ZrNbO4F in P2221 was studied in DFT-r2SCAN, where its static permittivity equals 26.